First-principles data

Within r2SCAN+SOC, Ti2SiN [P63/mmc] is found to have a density of states within about 0.4 eV of the Fermi level of 0.403 states/eV per atom. Within HSE06, TaNb8 [I4/mmm] is found to have a density of states within about 0.4 eV of the Fermi level of 1.183 states/eV per atom. Within PBEsol, CuAgSn2Zn2Mn2Se8 [C2] is found to have a density of states within about 0.4 eV of the Fermi level of 0.226 states/eV per atom, a spin polarisation near the Fermi level of -5.29 %, a largest spin moment on one atom of 3.980 μB and an energy of mixing from CuSnZnMnSe4 and AgSnZnMnSe4 in the I-4 structure of 1.313 meV/atom. The point defect Ag_In (q = 0) (next to 9 Ag and 3 In) in Ag5In4 [P-1] (36-atom supercell) was studied in SOGGA, where its density of states within about 0.4 eV of the Fermi level equals 0.332 states/eV per atom.